We ran r²SCAN+rVV10 on MnIn23As7TeSe24 (Cm) and found that its E_form is -0.57 eV per atom.
When Ir6InSn2B3 (P-62m) is calculated with r2SCAN, the E_form is -0.28 eV per atom.